Relaxed structures from a DFT study of an O vacancy near the interface of amorphous Al2O3 on monolayer WSe2

They can include metastable forms and reference structures, such as a clean host or a free molecule. Learned potentials proposed many of the starting structures, and made any amorphous part.

A periodic cell (Al64H8O99Se32W16, charge +1, net moment 1 μB), relaxed in r2SCAN+rVV10:
219
Lattice="13.1978 0 0 0 11.4296 0 0 0 19.3007" pbc="T T T"
Se 5.676 9.432 1.546
Se 4.026 0.867 1.574
Se 7.338 0.873 1.587
Se 10.631 0.878 1.64
Se 2.363 3.706 1.602
Se 5.678 3.703 1.599
Se 8.977 3.725 1.644
Se 4.025 6.541 1.557
Se 0.712 6.563 1.62
Se 7.341 6.552 1.577
Se 2.365 9.424 1.562
Se 8.987 9.437 1.583
Se 12.271 9.446 1.605
Se 0.729 0.859 1.66
Se 12.263 3.75 1.665
Se 10.636 6.591 1.68
W 5.679 5.62 3.247
W 4.026 8.458 3.204
W 7.319 8.47 3.221
W 5.676 11.337 3.232
W 0.732 2.786 3.303
W 4.018 2.76 3.265
W 7.324 2.76 3.281
W 10.622 2.78 3.318
W 2.392 5.609 3.257
W 8.963 5.626 3.298
W 12.278 5.627 3.326
W 0.729 8.488 3.258
W 10.628 8.507 3.286
W 2.405 11.32 3.251
W 8.963 11.333 3.266
W 12.273 11.329 3.298
Se 4.04 0.848 4.922
Se 7.307 0.844 4.929
Se 0.758 0.852 4.926
Se 5.666 3.721 4.932
Se 0.759 6.582 4.929
Se 4.037 6.575 4.902
Se 7.303 6.594 4.925
Se 2.413 9.406 4.894
Se 5.654 9.418 4.87
Se 8.935 9.417 4.906
Se 10.605 0.849 4.952
Se 2.393 3.723 4.957
Se 8.953 3.72 4.973
Se 12.281 3.721 4.994
Se 10.613 6.602 4.964
Se 12.288 9.432 4.954
H 1.407 7.462 7.034
H 1.722 11.104 7.07
H 9.569 6.233 7.424
O 12.372 0.588 7.672
H 7.455 8.5 7.707
O 9.719 10.285 7.725
O 6.972 9.344 7.765
O 1.485 10.519 7.801
O 1.406 2.273 7.92
O 9.47 5.428 7.94
Al 10.641 0.424 8.007
O 1.327 7.588 7.995
O 6.867 6.113 8.125
O 4.21 7.49 8.099
O 9.103 1.138 8.204
O 6.616 0.451 8.28
O 11.635 3.197 8.342
O 7.081 3.395 8.309
O 12.059 5.968 8.328
O 12.135 8.956 8.336
Al 8.036 10.886 8.32
O 4.282 1.934 8.386
Al 12.979 2.17 8.456
O 4.383 4.723 8.524
Al 5.318 8.925 8.453
O 4.223 10.296 8.582
Al 13.006 10.55 8.567
Al 5.381 3.29 8.669
Al 12.862 7.373 8.716
Al 10.929 4.721 8.827
Al 7.952 4.964 8.803
Al 5.359 6.296 8.867
Al 5.054 0.407 8.951
Al 2.729 7.316 9.043
Al 10.562 9.447 9.017
Al 2.612 2.016 9.073
Al 8.271 2.339 9.091
Al 2.447 10.278 9.337
O 9.328 3.693 9.548
O 11.349 11.026 9.623
O 5.927 8.001 9.792
O 2.331 5.85 9.921
O 9.765 8.197 9.855
O 2.689 0.473 10.002
O 0.719 10.078 10.016
O 8.354 10.46 10.059
O 13.156 1.723 10.234
Al 3.613 4.589 10.192
O 2.879 8.677 10.192
O 2.49 3.165 10.462
O 5.298 3.366 10.513
O 0.099 7.401 10.472
O 7.723 1.731 10.622
O 10.661 5.489 10.646
O 4.931 5.893 10.644
O 5.085 0.617 10.7
O 7.619 5.022 10.656
Al 11.933 0.705 11.111
Al 0.987 5.956 11.131
Al 8.504 8.933 11.072
Al 9.256 4.434 11.24
O 0.07 4.415 11.28
Al 10.679 7.232 11.263
Al 8.55 0.26 11.383
Al 13.162 9.188 11.359
Al 6.13 1.803 11.505
Al 0.911 2.749 11.532
Al 5.722 7.63 11.462
Al 3.512 0.604 11.633
O 10.219 0.93 11.619
Al 6.058 4.728 11.553
O 11.443 8.827 11.706
O 9.055 7.431 11.944
Al 2.975 8.706 11.973
O 6.871 8.898 11.992
O 10.46 3.492 12.21
Al 11.762 4.708 12.213
O 12.595 10.818 12.23
O 9.052 10.071 12.445
O 3.575 10.37 12.399
O 7.047 0.375 12.498
O 1.83 1.044 12.516
O 1.293 8.859 12.532
O 6.587 3.272 12.637
O 1.885 6.185 12.573
O 6.409 6.328 12.629
O 4.338 7.776 12.583
O 12.512 1.823 12.66
O 11.63 6.454 12.668
O 4.309 1.852 12.8
Al 10.809 9.996 13.032
O 1.806 3.465 13.149
O 4.455 4.744 13.081
O 8.722 5.096 13.129
Al 8.075 6.733 13.134
Al 10.587 1.908 13.196
Al 0.285 0.483 13.465
Al 7.36 9.648 13.552
O 8.736 2.182 13.732
Al 2.642 5.113 13.7
Al 4.96 6.479 13.767
Al 2.752 1.921 13.886
Al 5.22 3.169 13.931
Al 7.946 3.749 13.89
O 12.322 4.317 13.89
O 10.741 0.082 14.02
Al 7.538 0.954 14.046
Al 3.903 10.367 14.137
Al 11.756 7.091 14.281
O 7.888 8.04 14.314
Al 1.147 8.935 14.274
O 10.928 8.715 14.37
Al 0.548 3.542 14.492
O 5.531 9.976 14.636
O 0.435 10.512 14.686
O 3.513 6.269 14.805
O 2.835 9.09 14.845
O 7.92 10.849 14.774
O 3.241 0.422 14.856
O 0.899 1.824 14.885
O 6.229 1.767 14.915
O 6.54 4.263 14.867
O 0.172 7.611 14.938
O 10.931 2.324 15.009
O 3.755 3.027 15.014
Al 11.216 4.086 15.321
O 1.719 4.668 15.333
O 5.811 7.002 15.37
O 11.065 5.973 15.476
Al 10.588 0.647 15.687
O 9.417 4.205 15.892
Al 7.505 7.647 16.031
Al 10.502 8.992 16.104
O 12.796 3.594 16.274
Al 4.381 6.55 16.297
O 8.644 1.318 16.437
Al 5.647 10.15 16.423
O 12.15 0.468 16.512
Al 3.284 3.876 16.454
O 9.357 7.753 16.531
Al 0.118 10.522 16.515
O 9.851 10.555 16.537
Al 8.126 10.781 16.543
Al 3.077 0.546 16.638
Al 6.775 1.712 16.577
Al 0.181 1.777 16.647
Al 6.532 4.729 16.552
Al 9.591 5.968 16.63
Al 2.954 8.99 16.671
O 7.702 6.007 16.787
Al 0.11 7.779 16.765
O 7.1 9.206 16.794
O 4.742 4.885 16.895
O 12.081 9.064 16.871
Al 0.815 4.74 16.968
O 1.267 9.131 16.995
O 3.968 10.42 16.972
O 6.525 0.103 17.137
O 1.369 0.418 17.085
Al 9.027 2.947 17.069
O 7.209 3.244 17.336
O 3.783 7.697 17.364
O 0.347 6.278 17.502
O 2.043 3.674 17.622
O 10.276 5.387 18.127
O 10.329 2.804 18.2
O 12.826 2.21 18.373
H 11.815 2.335 18.388
H 10.499 3.759 18.425
H 10.61 6.008 18.78
H 13.099 1.595 19.078

A periodic cell (Al64H8O99Se32W16, charge +2), relaxed in r2SCAN+rVV10:
219
Lattice="13.1978 0 0 0 11.4296 0 0 0 19.3007" pbc="T T T"
Se 4.074 6.648 1.541
Se 2.413 9.536 1.546
Se 5.726 9.541 1.524
Se 0.786 0.962 1.618
Se 4.072 0.978 1.557
Se 7.389 0.981 1.568
Se 10.679 0.974 1.628
Se 2.416 3.813 1.592
Se 5.729 3.809 1.582
Se 9.022 3.831 1.635
Se 0.763 6.672 1.601
Se 7.392 6.656 1.559
Se 9.036 9.545 1.562
Se 12.321 9.556 1.584
Se 12.313 3.849 1.653
Se 10.683 6.698 1.659
W 2.446 0.005 3.234
W 5.725 0.015 3.21
W 9.011 0.007 3.249
W 4.071 2.869 3.249
W 2.438 5.717 3.241
W 5.73 5.725 3.229
W 0.777 8.593 3.238
W 4.077 8.568 3.184
W 7.366 8.576 3.198
W 12.335 0.01 3.275
W 0.787 2.875 3.285
W 7.371 2.866 3.267
W 10.668 2.877 3.301
W 9.013 5.732 3.283
W 12.33 5.735 3.303
W 10.676 8.613 3.264
Se 5.705 9.528 4.848
Se 7.354 0.949 4.912
Se 10.658 0.945 4.937
Se 0.807 0.955 4.919
Se 4.09 0.954 4.902
Se 2.441 3.827 4.939
Se 5.715 3.829 4.918
Se 0.806 6.691 4.908
Se 4.087 6.684 4.881
Se 7.352 6.703 4.907
Se 10.666 6.709 4.945
Se 2.461 9.514 4.871
Se 8.98 9.52 4.882
Se 12.338 9.54 4.93
Se 9.003 3.822 4.955
Se 12.332 3.824 4.968
H 1.441 7.431 7.036
H 1.787 10.982 7.054
H 9.608 6.227 7.391
H 7.453 8.481 7.642
O 12.404 0.543 7.665
O 9.739 10.236 7.709
O 6.972 9.318 7.769
O 1.523 10.473 7.828
O 1.428 2.254 7.939
O 9.499 5.424 7.907
Al 10.667 0.379 7.962
O 1.353 7.545 8
O 6.87 6.084 8.118
O 4.221 7.458 8.13
O 9.121 1.084 8.153
O 7.092 3.371 8.248
O 6.642 0.438 8.325
O 11.655 3.153 8.307
O 12.089 5.926 8.315
O 12.168 8.918 8.324
Al 8.054 10.848 8.296
O 4.293 1.889 8.391
Al 12.997 2.13 8.447
O 4.387 4.683 8.516
Al 5.335 8.884 8.482
Al 5.393 3.251 8.623
O 4.252 10.259 8.635
Al 13.034 10.513 8.563
Al 7.981 4.933 8.744
Al 12.886 7.333 8.7
Al 10.952 4.679 8.78
Al 5.365 6.25 8.869
Al 5.071 0.377 8.984
Al 8.278 2.3 9.005
Al 10.593 9.405 8.992
Al 2.628 1.973 9.086
Al 2.736 7.285 9.065
Al 2.465 10.245 9.371
O 9.349 3.65 9.469
O 11.36 10.984 9.61
O 5.949 7.945 9.817
O 9.798 8.149 9.829
O 2.342 5.814 9.944
O 2.697 0.442 10.034
O 0.725 10.056 10.034
O 8.363 10.41 10.04
O 13.152 1.689 10.236
Al 3.613 4.545 10.172
O 2.881 8.639 10.224
O 2.513 3.122 10.485
O 5.358 3.316 10.475
O 0.11 7.364 10.465
O 7.779 1.74 10.573
O 7.673 4.977 10.614
O 10.688 5.423 10.627
O 5.08 0.626 10.736
O 4.935 5.817 10.66
Al 8.518 8.854 11
Al 11.925 0.665 11.098
Al 0.986 5.921 11.135
Al 9.29 4.342 11.175
Al 10.689 7.17 11.246
Al 8.56 0.241 11.327
O 0.09 4.371 11.303
Al 13.164 9.137 11.348
Al 6.2 1.797 11.446
Al 0.912 2.695 11.533
Al 6.137 4.676 11.477
Al 5.728 7.588 11.487
O 10.215 0.873 11.609
Al 3.51 0.596 11.667
O 11.456 8.762 11.707
O 9.04 7.342 11.89
Al 2.966 8.673 12.003
O 6.913 8.828 12.004
O 10.459 3.425 12.188
Al 11.757 4.652 12.204
O 12.559 10.771 12.254
O 7.077 0.375 12.419
O 9.1 9.976 12.411
O 3.568 10.348 12.431
O 1.774 1.057 12.515
O 6.534 3.244 12.636
O 1.853 6.216 12.592
O 6.399 6.239 12.611
O 4.336 7.728 12.601
O 1.278 8.855 12.553
O 12.468 1.778 12.662
O 11.612 6.396 12.67
O 4.229 1.859 12.869
Al 10.857 9.962 13.02
O 8.713 4.996 13.133
Al 8.087 6.621 13.097
Al 10.563 1.85 13.197
O 1.792 3.469 13.208
O 4.348 4.706 13.278
Al 0.234 0.466 13.484
Al 7.657 9.486 13.479
O 8.701 2.109 13.736
Al 2.59 5.176 13.743
Al 4.947 6.41 13.772
Al 2.696 1.942 13.885
Al 7.898 3.669 13.881
O 12.295 4.277 13.897
O 10.666 0.037 14.022
Al 7.492 0.858 14.01
Al 5.175 3.095 13.99
Al 3.868 10.336 14.173
Al 11.728 7.041 14.282
O 7.997 7.917 14.306
Al 1.068 8.932 14.284
O 10.916 8.674 14.37
Al 0.518 3.527 14.517
O 0.343 10.497 14.734
O 7.841 10.729 14.724
O 3.102 0.401 14.8
O 6.198 1.659 14.911
O 0.806 1.8 14.912
O 6.51 4.156 14.9
O 3.475 6.365 14.903
O 2.718 9.134 14.904
O 5.334 9.911 14.906
O 10.913 2.279 15.02
O 0.136 7.584 14.964
O 3.74 2.876 15.232
Al 11.166 4.049 15.31
O 5.904 6.888 15.271
O 1.706 4.685 15.354
O 11.045 5.924 15.482
Al 10.417 0.592 15.689
O 9.401 4.156 15.93
Al 7.527 7.536 16.018
Al 10.453 8.926 16.1
O 12.766 3.596 16.296
Al 4.503 6.695 16.282
O 8.638 1.267 16.391
Al 3.237 4.07 16.403
Al 2.763 0.446 16.477
O 11.976 0.404 16.536
O 9.719 10.45 16.505
Al 7.979 10.553 16.507
Al 6.795 1.554 16.559
Al 13.144 1.75 16.634
Al 6.502 4.654 16.576
O 9.344 7.668 16.55
Al 13.166 10.484 16.563
Al 9.586 5.896 16.669
Al 2.895 9.105 16.701
Al 5.448 9.878 16.661
O 7.686 5.916 16.83
Al 0.07 7.751 16.788
O 7.044 9.036 16.832
O 4.72 5.011 16.922
O 12.022 9.017 16.894
Al 0.786 4.718 17.003
O 1.184 0.447 17.11
Al 8.962 2.89 17.077
O 4.293 8.184 17.14
O 1.218 9.105 17.081
O 3.764 10.625 17.124
O 6.468 11.385 17.149
O 7.133 3.123 17.327
O 0.394 6.272 17.532
O 2.072 3.693 17.622
O 10.33 5.345 18.147
O 10.221 2.788 18.253
O 12.619 2.049 18.392
H 11.614 2.302 18.418
H 10.396 3.757 18.449
H 10.566 5.969 18.842
H 13.102 2.619 19.007

A periodic cell (Al64H8O99Se32W16), relaxed in r2SCAN+rVV10:
219
Lattice="13.1978 0 0 0 11.4296 0 0 0 19.3007" pbc="T T T"
Se 3.919 6.523 1.547
Se 5.572 9.406 1.542
Se 0.633 0.821 1.611
Se 3.919 0.834 1.569
Se 7.232 0.844 1.575
Se 10.528 0.847 1.608
Se 2.262 3.682 1.581
Se 5.575 3.679 1.58
Se 8.869 3.702 1.615
Se 0.605 6.541 1.589
Se 7.233 6.533 1.564
Se 10.52 6.57 1.625
Se 2.262 9.4 1.559
Se 8.881 9.412 1.569
Se 12.165 9.416 1.586
Se 12.153 3.725 1.652
W 3.917 2.736 3.247
W 2.276 5.589 3.238
W 5.571 5.593 3.233
W 0.62 8.45 3.241
W 3.925 8.432 3.202
W 7.216 8.448 3.215
W 2.287 11.3 3.245
W 5.573 11.309 3.228
W 0.631 2.741 3.273
W 7.221 2.738 3.262
W 10.51 2.748 3.286
W 8.866 5.604 3.272
W 12.166 5.617 3.292
W 10.52 8.47 3.264
W 8.866 11.309 3.251
W 12.179 11.31 3.268
Se 0.646 0.828 4.914
Se 3.933 0.827 4.911
Se 7.211 0.824 4.915
Se 10.512 0.826 4.929
Se 2.282 3.696 4.929
Se 5.563 3.695 4.916
Se 8.854 3.698 4.948
Se 0.638 6.547 4.919
Se 3.925 6.543 4.891
Se 7.203 6.564 4.907
Se 10.511 6.575 4.943
Se 2.298 9.374 4.883
Se 5.555 9.392 4.871
Se 8.84 9.395 4.896
Se 12.181 9.408 4.926
Se 12.175 3.697 4.952
H 1.459 8.1 7.12
H 1.736 11.178 7.125
H 9.563 6.27 7.436
O 12.362 0.618 7.676
H 7.468 8.524 7.736
O 6.986 9.369 7.788
O 9.722 10.3 7.756
O 1.499 10.543 7.815
O 1.417 2.242 7.902
O 9.472 5.458 7.941
Al 10.641 0.435 8.038
O 1.352 7.677 7.984
O 6.884 6.151 8.139
O 4.242 7.528 8.103
O 9.112 1.163 8.224
O 6.627 0.471 8.304
O 11.668 3.259 8.348
O 7.083 3.415 8.317
O 12.053 6.029 8.339
O 12.154 9 8.337
O 4.297 1.955 8.394
Al 12.986 2.199 8.447
Al 8.045 10.906 8.364
O 4.405 4.755 8.525
Al 5.339 8.955 8.486
O 4.236 10.32 8.604
Al 13.016 10.596 8.596
Al 5.387 3.316 8.698
Al 12.888 7.42 8.712
Al 10.934 4.768 8.835
Al 7.956 4.985 8.815
Al 5.378 6.327 8.891
Al 5.066 0.433 8.981
Al 2.75 7.351 9.027
Al 10.582 9.468 9.044
Al 2.624 2.032 9.07
Al 8.269 2.361 9.112
Al 2.465 10.296 9.373
O 9.325 3.726 9.542
O 11.367 11.052 9.64
O 2.305 5.869 9.837
O 5.945 8.034 9.827
O 9.773 8.224 9.877
O 2.713 0.499 10.012
O 0.739 10.104 10.031
O 8.367 10.496 10.103
O 13.166 1.746 10.219
Al 3.604 4.634 10.182
O 2.903 8.683 10.212
O 2.477 3.207 10.42
O 5.291 3.396 10.527
O 0.118 7.439 10.467
O 7.734 1.756 10.647
O 4.916 5.933 10.65
O 5.108 0.633 10.725
O 7.602 5.041 10.662
O 10.65 5.519 10.655
Al 11.957 0.735 11.14
Al 1.009 5.989 11.108
Al 8.527 8.973 11.118
Al 9.235 4.451 11.245
O 0.067 4.463 11.26
Al 10.697 7.266 11.281
Al 8.556 0.295 11.446
Al 13.184 9.219 11.38
Al 0.912 2.8 11.498
Al 5.752 7.671 11.504
Al 6.141 1.824 11.552
Al 6.027 4.758 11.587
Al 3.528 0.609 11.658
O 10.241 0.937 11.653
O 11.46 8.867 11.708
O 9.082 7.468 11.979
Al 2.993 8.662 12.002
O 6.899 8.939 12.028
O 10.446 3.483 12.163
Al 11.733 4.73 12.176
O 12.638 10.844 12.24
O 3.607 10.358 12.397
O 1.879 1.013 12.538
O 2.031 6.226 12.47
O 9.074 10.1 12.488
O 7.062 0.442 12.562
O 12.563 1.857 12.639
O 6.611 3.303 12.648
O 6.446 6.365 12.645
O 4.388 7.801 12.644
O 1.312 8.871 12.55
O 11.677 6.484 12.655
O 4.321 1.895 12.789
O 4.517 4.777 13.036
O 1.81 3.468 13.061
O 8.755 5.119 13.127
Al 10.832 10.011 13.071
Al 10.598 1.931 13.223
Al 8.108 6.756 13.168
Al 0.325 0.512 13.47
Al 7.373 9.668 13.61
Al 2.647 5.133 13.705
O 8.742 2.212 13.783
O 12.236 4.299 13.832
Al 5.014 6.483 13.818
Al 2.755 1.971 13.883
Al 5.214 3.226 13.918
Al 7.969 3.783 13.908
O 10.815 0.091 14.05
Al 7.518 1.013 14.148
Al 3.961 10.38 14.126
Al 11.82 7.08 14.288
Al 1.191 8.979 14.29
Al 0.503 3.565 14.372
O 7.901 8.047 14.359
O 10.985 8.7 14.376
O 5.589 9.971 14.624
O 0.5 10.556 14.705
O 0.954 1.871 14.848
O 3.574 6.218 14.835
O 2.89 9.114 14.847
O 7.937 10.884 14.799
O 3.345 0.467 14.852
O 6.147 1.826 14.926
O 6.568 4.331 14.865
O 0.228 7.649 14.944
O 11.006 2.333 14.983
O 3.69 3.189 14.966
O 1.435 4.917 15.035
Al 11.235 4.075 15.329
O 11.117 5.962 15.479
O 5.855 6.975 15.465
Al 10.652 0.662 15.735
O 9.421 4.191 15.91
Al 7.573 7.66 16.102
Al 10.576 8.959 16.12
O 12.837 3.623 16.249
O 8.978 1.217 16.411
Al 4.404 6.445 16.354
Al 5.775 10.178 16.404
O 12.256 0.526 16.541
O 9.423 7.722 16.532
O 9.939 10.489 16.543
Al 0.204 10.576 16.535
Al 3.221 0.554 16.622
Al 0.291 1.856 16.643
Al 6.642 4.718 16.571
Al 8.248 10.936 16.552
Al 6.05 1.811 16.705
Al 3.691 3.437 16.734
Al 0.941 4.82 16.715
Al 9.669 5.949 16.668
Al 3.043 8.981 16.666
Al 0.204 7.809 16.769
O 7.192 9.249 16.834
O 7.786 5.998 16.889
O 12.166 9.073 16.885
Al 8.988 2.837 17.016
O 4.87 4.814 17.001
O 1.355 9.179 17.005
O 4.076 10.415 16.965
O 6.591 0.194 17.082
O 1.517 0.504 17.067
O 7.181 3.124 17.261
O 2.09 3.64 17.359
O 3.758 7.626 17.37
O 0.411 6.272 17.469
O 10.517 5.478 18.139
O 10.272 2.873 18.206
H 11.424 5.802 18.201
H 11.829 2.378 18.349
O 12.827 2.173 18.392
H 10.458 3.833 18.381
H 0.039 2.879 18.912

A periodic cell (Al64H8O99Se32W16), relaxed in r2SCAN+rVV10:
219
Lattice="13.1978 0 0 0 11.4296 0 0 0 19.3007" pbc="T T T"
Se 4.012 6.657 1.533
Se 7.325 6.666 1.549
Se 2.353 9.54 1.542
Se 5.662 9.543 1.523
Se 0.726 0.956 1.606
Se 4.007 0.971 1.554
Se 7.323 0.98 1.557
Se 10.618 0.978 1.598
Se 2.352 3.817 1.571
Se 5.664 3.815 1.566
Se 8.959 3.838 1.604
Se 12.247 3.857 1.636
Se 0.698 6.679 1.583
Se 10.612 6.702 1.609
Se 8.973 9.545 1.554
Se 12.255 9.553 1.574
W 2.38 0.005 3.234
W 5.664 0.016 3.209
W 8.953 0.014 3.234
W 4.008 2.872 3.235
W 7.31 2.872 3.247
W 2.373 5.722 3.226
W 5.664 5.728 3.219
W 0.714 8.596 3.228
W 4.015 8.571 3.184
W 7.304 8.582 3.196
W 12.267 0.014 3.259
W 0.722 2.876 3.265
W 10.601 2.879 3.273
W 8.958 5.74 3.258
W 12.253 5.748 3.279
W 10.611 8.602 3.251
Se 0.734 0.96 4.908
Se 4.027 0.961 4.897
Se 7.299 0.958 4.9
Se 10.596 0.957 4.918
Se 2.374 3.83 4.92
Se 5.655 3.83 4.903
Se 8.943 3.829 4.932
Se 12.262 3.829 4.942
Se 0.734 6.69 4.894
Se 4.02 6.682 4.875
Se 7.294 6.7 4.893
Se 10.599 6.707 4.934
Se 2.393 9.514 4.872
Se 5.645 9.53 4.852
Se 8.926 9.529 4.877
Se 12.27 9.543 4.916
H 1.403 7.53 7.039
H 1.72 11.134 7.124
H 9.548 6.233 7.447
O 12.346 0.57 7.685
H 7.447 8.47 7.751
O 6.968 9.317 7.797
O 9.708 10.261 7.772
O 1.482 10.516 7.825
O 1.4 2.218 7.918
O 9.454 5.418 7.946
O 1.325 7.598 8.005
Al 10.628 0.396 8.065
O 6.861 6.104 8.14
O 4.218 7.476 8.124
O 9.093 1.121 8.233
O 6.608 0.422 8.306
O 7.063 3.37 8.325
O 12.036 5.975 8.347
O 4.279 1.907 8.406
O 11.641 3.204 8.35
O 12.129 8.947 8.354
Al 8.027 10.859 8.371
Al 12.968 2.153 8.458
O 4.384 4.706 8.54
Al 5.319 8.905 8.5
O 4.22 10.271 8.615
Al 13.002 10.54 8.593
Al 5.368 3.269 8.708
Al 12.862 7.367 8.735
Al 10.913 4.717 8.84
Al 7.937 4.942 8.819
Al 5.358 6.277 8.901
Al 5.049 0.385 8.989
Al 2.604 1.986 9.083
Al 8.25 2.317 9.119
Al 2.727 7.296 9.052
Al 10.562 9.425 9.061
Al 2.444 10.249 9.373
O 9.306 3.684 9.546
O 11.349 11.009 9.654
O 5.931 7.987 9.838
O 2.3 5.815 9.878
O 9.746 8.18 9.888
O 2.692 0.45 10.022
O 0.717 10.053 10.035
O 8.342 10.452 10.113
O 13.145 1.703 10.231
Al 3.595 4.578 10.205
O 2.876 8.638 10.222
O 2.463 3.153 10.441
O 5.271 3.351 10.538
O 0.103 7.391 10.485
O 5.088 0.59 10.734
O 7.714 1.713 10.654
O 7.584 4.997 10.669
O 10.63 5.476 10.663
O 4.906 5.887 10.662
Al 0.992 5.941 11.131
Al 8.499 8.928 11.127
Al 11.936 0.689 11.15
O 0.048 4.416 11.274
Al 9.216 4.407 11.252
Al 10.671 7.221 11.294
Al 13.163 9.175 11.389
Al 8.534 0.25 11.455
Al 0.894 2.751 11.513
Al 5.73 7.622 11.514
Al 6.122 1.779 11.56
Al 6.013 4.715 11.598
Al 3.505 0.566 11.667
O 10.219 0.892 11.663
O 11.438 8.821 11.715
O 9.056 7.423 11.99
Al 2.97 8.622 12.012
O 6.873 8.894 12.041
O 10.424 3.438 12.171
Al 11.712 4.685 12.188
O 12.615 10.797 12.25
O 3.585 10.316 12.409
O 1.852 0.972 12.547
O 1.995 6.187 12.503
O 9.051 10.055 12.497
O 7.04 0.401 12.571
O 1.29 8.832 12.561
O 12.536 1.809 12.652
O 6.589 3.259 12.658
O 6.424 6.319 12.659
O 11.649 6.437 12.669
O 4.363 7.755 12.651
O 4.296 1.85 12.801
O 4.49 4.732 13.045
O 1.786 3.424 13.077
O 8.733 5.074 13.138
Al 10.81 9.965 13.08
Al 10.577 1.885 13.232
Al 8.085 6.711 13.181
Al 0.298 0.466 13.484
Al 7.35 9.621 13.621
Al 2.621 5.088 13.724
O 8.719 2.168 13.794
O 12.212 4.255 13.845
Al 4.988 6.437 13.828
Al 2.729 1.927 13.894
Al 5.188 3.181 13.927
Al 7.944 3.738 13.916
O 10.79 0.045 14.059
Al 3.935 10.338 14.139
Al 7.494 0.969 14.158
Al 11.796 7.032 14.301
Al 1.166 8.933 14.3
Al 0.478 3.52 14.388
O 7.877 8.003 14.371
O 10.961 8.654 14.385
O 5.562 9.928 14.638
O 0.474 10.509 14.718
O 3.55 6.173 14.849
O 7.911 10.84 14.809
O 3.316 0.423 14.865
O 0.924 1.824 14.861
O 6.121 1.781 14.934
O 6.543 4.287 14.874
O 2.864 9.07 14.859
O 10.98 2.287 14.995
O 3.664 3.146 14.978
O 0.204 7.603 14.957
O 1.411 4.87 15.055
Al 11.208 4.03 15.341
O 11.094 5.917 15.497
O 5.83 6.931 15.476
Al 10.624 0.614 15.744
O 9.396 4.148 15.922
Al 7.547 7.616 16.114
Al 10.55 8.912 16.13
O 12.809 3.578 16.262
O 8.952 1.171 16.421
Al 4.38 6.402 16.366
Al 5.747 10.134 16.417
O 9.396 7.677 16.544
Al 0.176 10.528 16.547
Al 3.19 0.512 16.635
O 12.226 0.477 16.552
Al 6.614 4.674 16.58
O 9.911 10.443 16.551
Al 8.22 10.89 16.563
Al 0.256 1.81 16.658
Al 6.02 1.766 16.713
Al 3.663 3.393 16.746
Al 0.914 4.773 16.733
Al 9.641 5.905 16.683
Al 3.016 8.938 16.678
Al 0.178 7.762 16.783
O 7.165 9.205 16.845
O 7.759 5.954 16.902
O 12.139 9.026 16.897
Al 8.957 2.793 17.021
O 4.843 4.771 17.013
O 1.329 9.133 17.02
O 4.047 10.373 16.978
O 6.564 0.15 17.093
O 1.486 0.461 17.083
O 7.152 3.08 17.268
O 2.064 3.593 17.376
O 3.735 7.585 17.381
O 0.383 6.225 17.486
O 10.238 2.836 18.214
O 10.479 5.442 18.164
H 11.389 5.759 18.222
H 11.769 2.335 18.345
O 12.77 2.133 18.401
H 10.421 3.797 18.389
H 13.165 2.851 18.914
